r2SCAN+rVV10 predicts that SnS3 (Pnma) has a ρ of 3.64 g/cc, an E_hull (compound itself excluded from the hull) of 78 meV per atom, an atomization energy per atom of 3.49 eV per atom and a density of states at the Fermi level of 0.02 per eV per atom.
r²SCAN predicts that tetragonal AuScO (P4/nmm, No. 129) has a ρ of 9.36 g/cc, an E_hull (compound itself excluded from the hull) of 136 meV per atom, an atomization energy per atom of 5.74 eV per atom and a density of states at the Fermi level of 0.05 per eV per atom.